Calculated properties

Within optB88-vdW, tungsten at the molybdenum position (W_Mo) in GeMoSi (Cmcm) (8.33% W doping) is found to have a density of states N(E) averaged over approximately E_F ± 0.4 eV of 0.196 states/eV per atom.
Within DFT (PBE), a neutral tungsten-on-niobium antisite (W_Nb) in NbS3TeW (P3m1) (24-atom supercell, +0.8% in-plane biaxial strain, (0001)-oriented in the ordered crystal's frame) (remark: doubtful) is found to have a density of states N(E) averaged over approximately E_F ± 0.4 eV of 0.336 states/eV per atom.
C3MoSi2 (P3m1) was studied in DFT (PBE), where its density of states N(E) averaged over approximately E_F ± 0.4 eV equals 0.371 states/eV per atom.
Within RPBE, lead at the aluminum position (Pb_Al) (next to 1 Ag and 4 Al) in AgAl6AuLa2 (Cmm2) (substitution level 1/18) is found to have a density of states N(E) averaged over approximately E_F ± 0.4 eV of 0.274 states/eV per atom.
PtPd5GeSi2 (P1) was studied in WC, where its density of states N(E) averaged over approximately E_F ± 0.4 eV equals 0.233 states/eV per atom.
CNNb2 (P-3m1) ((0001) biaxial strain, ε_∥ = +2%) was studied in DFT (PBEsol), where its density of states N(E) averaged over approximately E_F ± 0.4 eV equals 0.426 states/eV per atom.
Within DFT (PBEsol), a neutral missing nitrogen atom (V_N) in CNTaW (Pmm2) (32-atom simulation cell) (remark: doubtful) is found to have a density of states N(E) averaged over approximately E_F ± 0.4 eV of 0.167 states/eV per atom.
Within r2SCAN+rVV10, selenium at the tellurium position (Se_Te) (site 3 of 4) in ordered W0.5Mo0.5Te2 (P21/m) (substitution level 1/16) is found to have a density of states N(E) averaged over approximately E_F ± 0.4 eV of 0.286 states/eV per atom.